Computed values

Compound & Space group & Case & Theory & Workfunction [eV] \\
\hline
In$_4$Cr & Im$\bar{3}$m, No. 229 & (310) slab & DFT (r2SCAN) & 3.9 \\
ZrNbC2 & R-3m & (10-14) surface & DFT (r2SCAN) & 3.5 \\
χ-Co$_3$W & - & (10$\bar{1}$0) slab & DFT (r2SCAN) & 4.7 \\
Co$_{12}$NdB$_6$ & R$\bar{3}$m, No. 166 & (13$\bar{4}$1) slab & DFT (r2SCAN) & 4.7 \\
Cr$_2$MoV$_8$ & C2/m, No. 12 & (101) slab & DFT (r2SCAN) & 3.7 \\
VPt3 & Pm-3m & (211) surface & DFT (r2SCAN) & 4.9 \\
Ta$_2$La$_3$N$_6$ & I4/mmm, No. 139 & (103) slab & DFT (r2SCAN) & 2.9 \\
InPd$_2$Ba & Pmmn, No. 59 & (001) slab & DFT (r2SCAN) & 2.1 \\
Os$_2$ThGe$_2$ & I4/mmm, No. 139 & (105) slab & DFT (r2SCAN) & 3.9 \\
Ca$_2$As & I4/mmm, No. 139 & (103) slab & DFT (r2SCAN) & 2.5 \\
Th3Pd2Ge4 & C2/m & (001) surface & DFT (r2SCAN) & 3.8 \\
TiPt8 & I4/mmm & (211) surface & DFT (r2SCAN) & 5.0 \\
MnFeGa2 & Pmmm & (110) surface & DFT (r2SCAN) & 4.5 \\
Co$_4$Fe$_3$Ge$_2$ & P$\bar{3}$m1, No. 164 & (11$\bar{2}$0) slab & DFT (r2SCAN) & 4.8 \\
TiGeSi & C2/c, No. 15 & (13$\bar{1}$) slab & DFT (r2SCAN) & 4.2 \\
Bi$_2$Th$_3$N$_2$ & I4/mmm, No. 139 & (105) slab & DFT (r2SCAN) & 3.7 \\